{"compound": "GaMo2Ti", "space_group": "No. 123", "method": "PET-OMat-S (machine-learned potential)", "volume [Å3/atom]": 15.5}